{"compound": "Be₂Zn₃SSe₄", "space_group": "Cm, No. 8", "method": "PBEsol", "shear modulus (Hill average) [GPa]": 37.62, "Young's modulus (Hill average) [GPa]": 96.17, "Poisson's ratio (Hill average)": 0.278, "longitudinal speed of sound in a polycrystal [km/s]": 5.039, "transverse speed of sound in a polycrystal [km/s]": 2.792}
{"compound": "Rh₄PdGa₅", "space_group": "P4/mmm, No. 123", "method": "PET-OMat-S (machine-learned potential)", "shear modulus (Hill average) [GPa]": 51.76, "Young's modulus (Hill average) [GPa]": 140.5, "elastic constant C11 [GPa]": 240.9, "elastic constant C12 [GPa]": 109.6, "elastic constant C13 [GPa]": 144.2, "elastic constant C33 [GPa]": 197.7}
{"compound": "Sr₂Ag₂PBi", "space_group": "P3m1, No. 156", "method": "PET-OMAD-S (machine-learned potential)", "shear modulus (Hill average) [GPa]": 26.87, "Young's modulus (Hill average) [GPa]": 67.12, "elastic constant C11 [GPa]": 108.7, "elastic constant C12 [GPa]": 45.07, "elastic constant C13 [GPa]": 23.55, "elastic constant C33 [GPa]": 46.01}
{"compound": "Mn2CoNi", "space_group": "I-4m2", "method": "PET-OMat-S (machine-learned potential)", "shear modulus (Hill average) [GPa]": 97.45, "Young's modulus (Hill average) [GPa]": 236.0, "elastic constant C11 [GPa]": 242.4, "elastic constant C12 [GPa]": 131.9, "elastic constant C13 [GPa]": 88.86, "elastic constant C33 [GPa]": 162.8}
{"compound": "MgLu2TiO6", "space_group": "R-3", "method": "MACE-MPA-0 (machine-learned potential)", "shear modulus (Hill average) [GPa]": 71.33, "Young's modulus (Hill average) [GPa]": 180.0, "elastic constant C11 [GPa]": 273.6, "elastic constant C12 [GPa]": 119.7, "elastic constant C13 [GPa]": 53.47, "elastic constant C33 [GPa]": 179.3}
{"compound": "Ge₆S₃Se₂Te", "space_group": "Cm, No. 8", "method": "MACE-MPA-0 (machine-learned potential)", "shear modulus (Hill average) [GPa]": 15.50, "Young's modulus (Hill average) [GPa]": 37.52, "Poisson's ratio (Hill average)": 0.210}
{"compound": "K5RbBr6", "space_group": "Cm", "method": "PET-OMAD-S+D3(BJ) (machine-learned potential)", "shear modulus (Hill average) [GPa]": 7.46, "Young's modulus (Hill average) [GPa]": 19.66, "highest zone-centre vibration of the computed cell [cm⁻¹]": 157.3, "energy of mixing from RbBr and KBr in the R3m structure [meV/atom]": 0.441, "Poisson's ratio (Hill average)": 0.318, "longitudinal speed of sound in a polycrystal [km/s]": 2.994}
{"compound": "Hf₂Cu₂GeSiBiSb", "space_group": "I2₁2₁2₁, No. 24", "method": "PET-OMat-S (machine-learned potential)", "shear modulus (Hill average) [GPa]": 32.32, "Young's modulus (Hill average) [GPa]": 86.95, "highest zone-centre vibration of the computed cell [cm⁻¹]": 283.6, "energy of mixing from Hf2Cu2GeSiSb2 and Hf2Cu2GeSiBi2 in the P-4m2 structure [meV/atom]": 4.864, "Poisson's ratio (Hill average)": 0.345, "longitudinal speed of sound in a polycrystal [km/s]": 3.699}
{"compound": "Mg₂Zr₂Cd", "space_group": "I4/mmm, No. 139", "method": "MACE-MPA-0 (machine-learned potential)", "shear modulus (Hill average) [GPa]": 28.28, "Young's modulus (Hill average) [GPa]": 73.60, "elastic constant C11 [GPa]": 97.10, "elastic constant C12 [GPa]": 43.58, "elastic constant C13 [GPa]": 53.52, "elastic constant C33 [GPa]": 66.60}
{"compound": "Ca₂MgAsSb", "space_group": "Cmc2₁, No. 36", "method": "PET-OMAD-S+D3(BJ) (machine-learned potential)", "shear modulus (Hill average) [GPa]": 27.63, "Young's modulus (Hill average) [GPa]": 68.58, "Poisson's ratio (Hill average)": 0.241, "longitudinal speed of sound in a polycrystal [km/s]": 4.562, "transverse speed of sound in a polycrystal [km/s]": 2.664, "elastic Debye temperature [K]": 298.1}
{"compound": "Ca₄Zn₂N₂BiSb", "space_group": "I4/mmm, No. 139", "method": "PET-OMAD-S (machine-learned potential)", "shear modulus (Hill average) [GPa]": 52.88, "Young's modulus (Hill average) [GPa]": 126.4, "highest zone-centre vibration of the computed cell [cm⁻¹]": 446.0, "energy of mixing from Ca2ZnNSb and Ca2ZnNBi in the P4/mmm structure [meV/atom]": 0.775, "Poisson's ratio (Hill average)": 0.195, "longitudinal speed of sound in a polycrystal [km/s]": 5.042}
{"compound": "Fe₃PtNi₂", "space_group": "Cmmm, No. 65", "method": "MACE-MPA-0 (machine-learned potential)", "shear modulus (Hill average) [GPa]": 75.21, "Young's modulus (Hill average) [GPa]": 198.0, "Poisson's ratio (Hill average)": 0.316, "longitudinal speed of sound in a polycrystal [km/s]": 5.100, "transverse speed of sound in a polycrystal [km/s]": 2.643, "elastic Debye temperature [K]": 381.2}
{"compound": "AgCu9", "space_group": "P4/m", "method": "EAM (force field)", "shear modulus (Hill average) [GPa]": 44.91, "Young's modulus (Hill average) [GPa]": 121.9, "elastic constant C11 [GPa]": 188.5, "elastic constant C12 [GPa]": 107.7, "elastic constant C13 [GPa]": 130.3, "elastic constant C33 [GPa]": 167.9}
{"compound": "SrCa₃Ir₂Rh₆", "space_group": "R3m, No. 160", "method": "PET-OMAD-S (machine-learned potential)", "shear modulus (Hill average) [GPa]": 53.81, "Young's modulus (Hill average) [GPa]": 143.1, "highest zone-centre vibration of the computed cell [cm⁻¹]": 254.9, "energy of mixing from Ca2IrRh3 and Sr2IrRh3 in the R-3m structure [meV/atom]": 4.751, "Poisson's ratio (Hill average)": 0.330, "longitudinal speed of sound in a polycrystal [km/s]": 4.712}
{"compound": "Y₂ScN₃", "space_group": "P3̄m1, No. 164", "method": "PET-MAD-S 1.6 (machine-learned potential)", "shear modulus (Hill average) [GPa]": 126.9, "Young's modulus (Hill average) [GPa]": 299.6, "elastic constant C11 [GPa]": 318.4, "elastic constant C12 [GPa]": 75.08, "elastic constant C13 [GPa]": 70.35, "elastic constant C33 [GPa]": 338.7}
{"compound": "TaNbNiSi₂", "space_group": "Cm, No. 8", "method": "MACE-MPA-0 (machine-learned potential)", "shear modulus (Hill average) [GPa]": 128.7, "Young's modulus (Hill average) [GPa]": 324.0, "energy of mixing from Nb2NiSi2 and Ta2NiSi2 in the Immm structure [meV/atom]": 3.873, "Poisson's ratio (Hill average)": 0.259, "longitudinal speed of sound in a polycrystal [km/s]": 6.565, "transverse speed of sound in a polycrystal [km/s]": 3.746}